Simulation summary

[r²SCAN] amorphous mixed oxide of indium, gallium and zinc in the atomic proportions 2:1:3, O atom (bonded to 2 In and 2 Zn; 2.39 Å from the defect) at interstitial H (charge -1; as H on metal; nearest metals In at 1.8 Å, Zn at 2.4 Å, Zn at 2.5 Å, In at 2.8 Å and Zn at 3.0 Å) (remark: not checked against measurements; a learned potential made the glass; usually not the lowest form at this charge; without the cell's charged background, about 0.2 eV higher per unit of positive charge; with the core hole its sign may differ): initial-state O 1s core-level binding energy shift relative to the O average in the defect-free film = 0.09 eV, initial-state chemical shift of the O 1s XPS binding energy from the same atom's defect-free value = -0.13 eV
[a collision-limit estimate on CCSD(T)//PBE0-D3(BJ)] the gas-phase reaction BF3(py) → BF3 + pyridine, py: pyridine (remark: not checked against measurements): upper limit of log10 k∞ (k∞ in s⁻¹) at 200 °C = 7.4, upper limit of log10 k∞ (k∞ in s⁻¹) at 300 °C = 9.3, upper limit of log10 k∞ (k∞ in s⁻¹) at 400 °C = 10.6
[r2SCAN+rVV10//rev-vdW-DF2] gaseous AlC4H13N2 in the saturated vapor over solid Al2(C2H7N2)2(Me)4 (C2H7N2 has SMILES CN(C)[NH-]), molecular crystal, space group P-1, 1 formula unit per primitive cell, hypothetical packing copied from the Ga analogue (remark: the same calculation in rev-vdW-DF2 missed its lab check on differences between like compounds; melting and decomposition are ignored; a very soft mode may overstate the entropy and pressure): mole fraction at T(P_vap = 1 Torr) = 3.1e-09
[HSE06 at r2SCAN's lattice] alpha-quartz SiO₂, interstitial Cu paired with substitutional C on the Si site, charge 0, C1 symmetry, local vibrational mode: the highest of 3, mainly a stretch of O-C (remark: its lab check passed, but had no case like this): harmonic vibrational frequency = 1469 cm-1
[r²SCAN] Pd (space group Fm3̄m), interstitial I, iodine in its most stable position, adjacent to 10 Pd, with off-site displacement of host Pd (remark: run without spin, though r2SCAN would give the crystal moments): I LVM energy (lowest of 3 modes, fixed host) = 21 meV, second-lowest of the three local vibrational mode energies of I (host atoms fixed) = 21 meV, vibrational quantum hν of I in a rigid host (stiffest of three modes) = 28 meV
[one-shot HSE06 on r2SCAN+rVV10 orbitals and geometries] free-standing rock-salt (Fm-3m) GaN(110) slab with 16 cation layers, bare surfaces (remark: not checked against measurements; the film's outer layers changed phase): slab energy in excess of the bulk crystal divided by the total area of both surfaces = 0.463 J m-2, relative energy (bulk P63mc wurtzite taken as zero) = 1017.1 meV per cation
[r²SCAN] amorphous GaZnO_x (Ga/Zn = 2/1), Ga atom (bonded to 4 O; 3.76 Å from the defect) at an O vacancy holding one H (charge -1; as H on metal; the missing O was bonded to 2 Ga and 1 Zn; nearest metals Ga at 1.6 Å, Zn at 1.8 Å, Ga at 3.1 Å, Zn at 3.4 Å and Ga at 3.5 Å) (remark: not checked against measurements; a learned potential made the glass; metals trap two of the electrons; without the cell's charged background, about 0.2 eV higher per unit of positive charge; with the core hole its sign may differ): initial-state Ga 1s core-level binding energy shift relative to the Ga average in the defect-free film = -0.19 eV, initial-state chemical shift of the Ga 1s XPS binding energy from the same atom's defect-free value = 0.00 eV
[PBEsol] Pt_4 cluster on 1L-MoTe₂, lowest-energy isomer identified, without surface reaction (remark: the same calculation in r2SCAN+rVV10 missed its lab check): Eb/n relative to isolated adatoms (positive = attractive) = 0.54 eV, energy to remove one atom from the cluster as an isolated adatom = 1.26 eV, formation energy per atom with respect to bulk metal = 1.87 eV, splitting energy into 2-atom + 2-atom adsorbed clusters = 2.19 eV
[r2SCAN+rVV10//rev-vdW-DF2] Rh(CH₂CHCH₂)(CO)₂ on CH₂CHCH₂/Rh(111) at a precoverage of 2.0 CH₂CHCH₂/nm², A = 1.01 nm² (remark: the same calculation in rev-vdW-DF2 missed its lab check on clean surfaces; the slab's lower magnetic state isn't used): adsorption energy, with more negative values meaning stronger binding = -3.72 eV, adsorption energy difference from the bare surface (positive if weaker) = 0.06 eV
[PBEsol] Nb adatom on bare AlN(101̄0) (remark: the same calculation in r2SCAN+rVV10 missed its lab check on barriers; assumes that the spin changes freely along the path; functionals disagree on its spin): Ea for hopping along the fast-diffusion direction = 0.835 eV, activation energy for surface diffusion by hopping, second-lowest-barrier direction = 2.890 eV
[LAK on r2SCAN geometries] amorphous mixed oxide of indium, gallium and zinc in the atomic proportions 2:3:1, O atom (neighbours In at 2.06 Å (which has 4 O), In at 2.18 Å (5 O), In at 2.20 Å (6 O); 3.26 Å from the defect) at an O vacancy holding one H (charge 0; as H on metal; the missing O was bonded to 2 In and 2 Ga; nearest metals Ga at 2.0 Å, Ga at 2.0 Å, In at 2.5 Å, In at 2.5 Å and In at 3.5 Å) (remark: a learned potential made the glass; this form is never the stable one in HSE06): s contribution to the local spin moment in the PAW sphere = 0.005 electrons, p component of the local spin magnetization in the PAW sphere = 0.049 electrons
[DD-r2SCAN] 4H-SiC (space group P63mc), P on C's site next to Sc on Si's site, in its lowest form at each charge (remark: not checked against measurements): relaxation volume of the defect with charge 0 = 20.3 Å^3, formation energy sensitivity to equibiaxial tensile strain in the (001) plane for the defect with charge 0, ∂E_form/∂ε = -699 meV/%, slope of defect formation energy vs. axial tensile strain, uniaxial stress in the [100] direction, q = 0 = -279 meV/%
[HSE06] HfZrO₄ (space group Pc), substitutional La on the Zr site paired with substitutional La on the Hf site, atomically ordered alloy, global-minimum geometry for each charge state q (remark: the pair may not be bound; not checked against measurements): charge-state -2 relaxation volume, Fermi level pinned to the valence band edge = 29.2 Å^3, trace of the relaxation volume tensor for q = -2, EF at the CBM = 25.7 Å^3, gradient of formation energy against tensile biaxial strain, (001) plane, charge -2, p-type limit (EF at VBM) = -494 meV/%, dE_f/dε (uniaxial stress ∥ [100], tensile ε > 0, q = -2, EF = E_VBM) = -110 meV/%
[HSE06 on r2SCAN geometries] amorphous InGaO_x (In/Ga = 2/1), O atom (bonded to 2 In and 1 Ga at 1.85 to 2.23 Å), non-defective cell, melt-quench realization 5 (remark: such values missed their lab check; a learned potential made the glass): ¹⁷O quadrupolar coupling constant C_Q = 3.42 MHz
[r2SCAN+rVV10] clean Mo(110), band of the C-H stretch of CH2 bonded to C and three Mo (the lower in wavenumber of 2 such; one mode per cell) at the reacting site after the step Et* → CH2=CH2* + H* (earlier: Et is adsorbed alone), simulation cell of 1.1 nm² (remark: not checked against measurements; the product may have lower forms): integrated IR absorption intensity per cell, polarised along the surface normal = 0.3 km/mol
[HSE06] 2 Cl added to a regular Si-Si bond near the interface of SiO₂ on the (001) face of Si (model 2), depth in Si = 1.9 Å, relative to interface 1 (remark: one site in one model; shallow levels aren't counted; its depth differs with its charge): stable charge state throughout the Si band gap = 0.00 e
[HSE06] zincite (ZnO), substitutional Ir on the Zn site, charge +2, spin 1/2, about Cs symmetry, nucleus: Ir with 5 O at 1.92 to 2.07 Å, part of the defect and with the most spin (remark: transition-metal guests' couplings missed their lab check; sensitive to the k-mesh; rough, as it's sensitive to the k-mesh; the orbital term is left out, and may be large; the isotropic part lacks core polarization; in a test radical the isotropic part was over 25% off the all-electron value): anisotropic ¹⁹³Ir hyperfine constant b (A∥ = a + 2b) = -23.1 MHz
[BEEF-vdW on rev-vdW-DF2 geometries] bare TiN(100) surface, ordered monolayer of the alkyne C8H6 (R-C≡CH → RCC* + ½ H2, R = phenyl), coverage 3.2 molecules nm⁻², 2 per surface cell (remark: not checked against measurements): per-molecule reaction energy ΔEr (from the uncoated surface and gaseous reactant, ΔEr < 0 favorable) = -0.45 eV, work function of the surface without the monolayer = 3.14 eV
[B2GP-PLYP-D3(BJ)//ωB97X-D3(BJ)] gas-phase dissociation AsH(OiPr)2 → AsH(OiPr) + OiPr (remark: not checked against measurements): BDE at 0 K = 3.20 eV
[r2SCAN+rVV10] one Si atom on suspended h-BN monolayer with 6 O atoms substituted at the rim of a four-atom vacancy made of one N and its three neighbours, at the landing position: computed gap between the highest occupied and lowest unoccupied states at Γ for a sheet supercell of 68 atoms = 2.49 eV
[r²SCAN] GaP (space group F4̄3m), O_P substitutional defect at a 30° Shockley partial with Ga core, Burgers vector 1/6⟨112⟩, line along ⟨110⟩, glide plane (111), core structure: glide set, with its core atoms paired along the line, one defect per 15.4 Å of line: shortest bond length of O at the dislocation core in the +1 charge state = 1.94 Å, Loewdin partial charge of the oxygen atom at the dislocation core, for overall defect charge +1 = -0.68 e, core-centre distance of the minimum-energy site, charge +1 = 3.0 Å, ΔV/V (Voronoi) of its most favorable site in the clean core (q = +1) = -0.3 %
[ωB97X-D3(BJ)] reactant complex of the gas-phase abstraction Ir(Me-amd)(CO)2 + Cl → Ir(CH3NC(CH2)NCH3)(CO)2 + HCl, doublet; Me-amd: N,N'-dimethylacetamidinate: length of the C–H bond that is cleaved in the reaction = 1.10 Å, bond order (Mayer) of the C–H bond broken on going from reactants to products = 0.93, r_Cl–H (bond formed during the reaction) = 3.67 Å, Cl-H MBO (bond formed on reaction) = 0.00
[ωB97M-V/C-PCM//B3LYP-D4] the aqueous cleavage of the Si-O bond of SiF3-OAl(OH)3⁻ (a cluster model of a silicate of Al) by F⁻, 3 further explicit waters, etchant at 1 mol/L, associative path (remark: this method missed its lab check; continuum solvation is poor at so high a charge; includes the metal's uptake of water; the metal may hold too few waters; forms with a further bridge, which can be much lower, were left out): relative Gibbs energy of the pre-reactive complex (25 °C, separated reactants as zero) = 33.2 kJ mol⁻¹, free energy of intermediate 1 (adduct) at 25 °C with respect to the separated reactants = -5.5 kJ mol⁻¹, ΔG_TS2 relative to the free reactants (Si-O bond forming, T = 25 °C) = 27.4 kJ mol⁻¹, relative free energy at 25 °C of the adduct formed as the second intermediate, with the sum of the isolated reactants set to zero = 19.8 kJ mol⁻¹, Gibbs free energy of TS3 (2 H transfers) relative to the separated reactants at 25 °C = 44.9 kJ mol⁻¹, relative free energy ΔG of the adduct INT3 at 25 °C with the separated reactants as reference = 6.4 kJ mol⁻¹
[rev-vdW-DF2] dissociation of adsorbed N₂H₄ into NH₂NH* and H* on Ru(101̄5) bearing 2.2 trimethylenemethane per nm², 1.35 nm² cell, tmm: trimethylenemethane (remark: this method missed its lab check on clean surfaces' barriers; the layer has a lower arrangement that the search missed; counts from the reactant's rearranged layer; the search may have missed a lower arrangement of the layer; any barrier to entering the layer is left out): ETS relative to the gas-phase reactant = -1.21 eV